We ran r2SCAN+rVV10 on a top Hf atom (originally bonded to 5 F and 1 O) carrying 4 I (the surface has 4 F fewer) on a-HfO2 with an areal fluorine density of 6.7×10¹⁴ cm⁻² (1.19 nm² supercell) (remark: a state may be metastable; one patch of a glass that a learned potential made; the surface is metastable, as it has a lower form) and found that its q_Bader(Hf) is 2.48 e, its overall QTAIM (Bader) charge of the ligands is -2.29 e, its outward atomic displacement of Hf is 0.51 Å, its smallest bond length linking the hafnium atom to the surface is 1.95 Å and its residual coordination number of the Hf atom to the surface is 3.
When a top Hf atom (originally bonded to 6 F) carrying 1 hfac (the surface has 1 F fewer) on amorphous form of HfF4 (1.39 nm² supercell) is calculated with r2SCAN+rVV10 (remark: one site of one small amorphous model), the q_Bader(Hf) is 2.88 e, the overall QTAIM (Bader) charge of the ligands is -0.65 e, the outward atomic displacement of Hf is 0.06 Å, the smallest bond length linking the hafnium atom to the surface is 2.10 Å and the residual coordination number of the Hf atom to the surface is 4.
We ran r²SCAN on Hf_Zn in wurtzite ZnO and found that its Bader charge of the Hf atom in charge state +2 is 2.57 e.
When Hf_Bi in monoclinic BiSbTe3 [P2/m] (ordered phase of the alloy) is calculated with r2SCAN+rVV10, the Bader charge of the Hf atom in charge state +1 is 1.83 e.